{"compound": "In₆NSbP₂As₂", "space_group": "Cm", "method": "PBEsol", "In₆NP₃As₂–In₆NSb₃As₂ mixing energy (Cm endmembers as reference) [meV atom⁻¹]": 15.12}